[HISS] nitrogen incorporated in place of oxygen in the amorphous InGaZnO4 network, O site, originally CN = 3 with r(O–Ga) = 1.89, 1.89 Å and r(O–In) = 2.20 Å (remark: a learned potential made the glass; not checked against measurements, and a related check on crystals missed; a single hole may be bound too weakly; one site in one model): transition level ε(+1/0) measured down from the CBM = 1.44 eV, transition level ε(0/-1) measured down from the CBM = 0.85 eV, transition level ε(+1/0) measured from the VBM = 1.85 eV, transition level ε(0/-1) measured from the VBM = 2.44 eV